{"compound": "gaseous MoCl2I", "system": "name: dichloroiodomolybdenum", "method": "ωB97M-V//ωB97X-D3(BJ)", "remark": "not checked against measurements; probably a little low, as the bonds to iodine come out too short", "vertical electron affinity [eV]": 2.07, "anion vertical detachment energy [eV]": 3.23}
{"compound": "δ-TaN", "space_group": "Fm-3m", "method": "DFT (r2SCAN)", "remark": "the lattice has imaginary phonons at 295 K in one or more functionals", "lattice constant a [Å]": 4.3966, "experiment": "a = 4.344 Å (NaCl type)"}
{"compound": "BN", "space_group": "F-43m", "system": "interstitial H next to interstitial H, charge 0, atom: B with 4 N at 1.54 to 1.61 Å, 1.6 Å from the defect", "method": "DFT (r2SCAN)", "Bader charge of B (ground state) [e]": 2.19, "change in the Bader charge of B (from the perfect crystal) [e]": 0.00}
{"compound": "non-crystalline Ga-Zn oxide of metal composition Ga:Zn = 5:1", "system": "Ga atom (bonded to 4 O at 1.82 to 1.85 Å), quenched sample no. 2, free of defects", "method": "LAK on r2SCAN geometries", "remark": "such values missed their lab check; a learned potential made the glass", "quadrupole coupling C_Q of ⁷¹Ga [MHz]": 11.7}
{"compound": "the reaction star-C4* → CCC* + C* on Mo(110)", "system": "star-C4: three bare carbon atoms around a fourth", "method": "harmonic transition-state theory on optB88-vdW//rev-vdW-DF2", "remark": "the same calculation in rev-vdW-DF2 missed its lab check on barriers", "log10 of the forward rate constant in s⁻¹ (200 °C)": 10.3, "log10 of the forward rate constant in s⁻¹ (300 °C)": 10.9, "log10 of the forward rate constant in s⁻¹ (400 °C)": 11.2, "log10 of the backward rate constant in s⁻¹ (300 °C, per site at unit coverages)": -3.0}
{"compound": "aqueous [Pb(C3H4N2)(H2O)3]²⁺", "system": "distorted seesaw, singlet, ligand bound by 1 ring N, protonated at ring N; ligand, in any protonation state: imidazole", "method": "B3LYP-D4/C-PCM with no outer waters", "bond length from Pb to the ligand's ring N [Å]": 2.414, "shortest bond length from Pb to water [Å]": 2.485, "longest bond length from Pb to water [Å]": 2.589}
{"compound": "the gas-phase reaction CH3CH2CH3 → C2H5 + CH3", "method": "a collision-limit estimate on r2SCAN-D4//PBE0-D3(BJ) with Lindemann falloff", "remark": "not checked against measurements", "log10 of an upper bound on the rate constant in s⁻¹ (300 °C, in 100 Pa of N2)": -11.2}
{"compound": "monoclinic hafnium dioxide", "system": "Au in an interstitial position (Auᵢ), net spin moment: 1 μB for charge +2, 0 μB for charge +1", "method": "HISS", "remark": "one charge is never the lowest (negative U); such values missed their lab check", "relaxation energy (charge +2, from the geometry of charge +1) [eV]": 1.98, "relaxation energy (charge +1, from the geometry of charge +2) [eV]": 1.86}
{"compound": "F_O defect in a-In-Ga-Zn-O with a cation ratio of In:Ga:Zn = 3:1:1", "system": "at an O site with original In–O bond lengths of 2.06, 2.06 and 2.17 Å, EF at the CBM, referenced to ½F₂ and ½O₂", "method": "hybrid DFT (HSE06)", "remark": "a learned potential made the glass; not checked against measurements; one site in one model", "formation energy (charge +1) [eV]": -1.37, "formation energy (charge -1) [eV]": -0.56}
{"compound": "H₂O on the (100)-(2×1) face of diamond with one H per dimer atom", "system": "undissociated, 0.99 molecules/nm²", "method": "CCSD(T)-corrected RPA+rSE//r2SCAN+rVV10", "remark": "not checked against measurements", "adsorption energy (negative if bound) [eV]": -0.12}
{"compound": "6-atom gold cluster on the (110) surface of tungsten", "system": "minimum-energy configuration found, non-reacted with the surface", "method": "r2SCAN+rVV10", "remark": "this method missed its lab check; a larger cell may hold a lower, longer shape", "binding energy per atom against isolated adatoms (positive if bound) [eV]": 0.06, "energy to detach one atom as an isolated adatom [eV]": 0.14, "energy per atom relative to the bulk metal [eV]": -0.45, "binding energy per atom against free atoms (positive if bound) [eV]": 4.27, "energy to split into adsorbed clusters of 4 and 2 atoms [eV]": 0.14, "energy to split into adsorbed clusters of 3 and 3 atoms [eV]": 0.20}
{"compound": "hydroxylated α-Al₂O₃(0001) (15.3 bridging OH/nm²)", "system": "Br atom (bonded to 3 F, and to O of the surface) of intact adsorbed BrF3, surface concentration Γ = 0.73 nm⁻²", "method": "r2SCAN+rVV10", "shortest bond length Br-F [Å]": 1.81, "longest bond length Br-F [Å]": 1.92, "bond length Br-O (to the surface) [Å]": 2.20, "height above the adsorbate-free surface's top heavy atom [Å]": 2.3}